DFT results

r2SCAN gives an O atom (bonded to 2 In and 1 Ga; to 3 In and 1 Ga without the defect; 3.69 Å from the defect) at an O vacancy (charge 0; the missing O was bonded to 2 In and 1 Zn; nearest metals In at 1.6 Å, In at 1.9 Å, Zn at 3.4 Å, Zn at 3.4 Å and Zn at 3.5 Å) in reduced-density amorphous InGaZnO4 (ρ = 5.53 g cm⁻³) (remark: not checked against measurements; a learned potential made the glass; with the core hole its sign may differ) an O 1s BE shift (initial state only) vs. mean O BE of the defect-free film of -0.21 eV and an initial-state chemical shift of the O 1s XPS binding energy from the same atom's defect-free value of -0.44 eV.